formula; space group; case; method; ΔEf [eV/atom]
Ba2Mn2Be2As2Te3; I-4m2; -; r²SCAN+rVV10; -0.94
GaHf3N5; Pm; -; r2SCAN; -1.57
Ba2SrAlN3; P2_1/m; spin polarization neglected; r2SCAN; -0.89
CuSnP; P3m1; -; r²SCAN+rVV10; 0.11
Y2Fe2Al; Immm; -; r2SCAN; -0.10
TiW2Mn4B4; I4/mmm; -; r2SCAN; -0.32
NiIrCl5; C2/m; -; r²SCAN+U+rVV10; -0.78
MgSc2O4; Fd-3m; -; r2SCAN; -3.56
Nb3Cr2In; P-1; -; r2SCAN; 0.07
Li5N; Pmmm; -; r2SCAN; -0.29
Li6Mg7HfP8; F-43m; -; r²SCANh; -0.88
MnPd4H; C222; -; r2SCAN; -0.27
Zn4TiO5; P6_3/mmc; -; r²SCAN+U; -1.81
ScPt2Ga4; R-3m; -; r2SCAN; -0.79
BaCu2S2; I4_1/amd; -; r²SCANh; -1.15
MgZr2SnO6; Pc; -; r²SCAN+rVV10; -3.11